Simulation summary

When the gas-phase reaction Zr(SiH3)(OMe)3 → Zr(OMe)3 + SiH3 is calculated with a collision-limit estimate on ωB97M-V//PBE0-D3(BJ) (remark: not checked against measurements), the upper bound on log10(k∞/s⁻¹) at 200 °C is -10.3, the upper bound on log10(k∞/s⁻¹) at 300 °C is -5.3 and the upper bound on log10(k∞/s⁻¹) at 400 °C is -1.7.
When the gas-phase reaction TeCl(OH) → TeCl + OH is calculated with a collision-limit estimate on CCSD(T)//PBE0-D3(BJ) (remark: not checked against measurements; spin-orbit coupling is treated only roughly), the upper bound on log10(k∞/s⁻¹) at 200 °C is -12.4, the upper bound on log10(k∞/s⁻¹) at 300 °C is -7.4 and the upper bound on log10(k∞/s⁻¹) at 400 °C is -3.8.
We ran a collision-limit estimate on ωB97M-V//PBE0-D3(BJ) on the gas-phase reaction [MnCl2]2 → 2 MnCl2 (remark: not checked against measurements; spin-contaminated; a ground state's spin is unsure) and found that its upper bound on log10(k∞/s⁻¹) at 200 °C is 1.6, its upper bound on log10(k∞/s⁻¹) at 300 °C is 4.4 and its upper bound on log10(k∞/s⁻¹) at 400 °C is 6.5.
We ran a collision-limit estimate on PBE0-D3(BJ) on the gas-phase reaction [ZnPh2]2 → 2 ZnPh2 (remark: not checked against measurements; the dimer is a loose pair; at the collision or kT/h limit) and found that its upper bound on log10(k∞/s⁻¹) at 200 °C is 13.0.